Calculated properties

We ran PBEsol on Ta2MgLi2O7 in I4/mmm, No. 139 and found that its lowest zone-center optical phonon frequency (negative if imaginary) is -210.9 cm-1, its orientationally averaged electronic relative permittivity ε_r,∞ is 4.634, its long-wavelength index of refraction (isotropic average) is 2.153 and its birefringence Δn (n_e − n_o) is -0.083.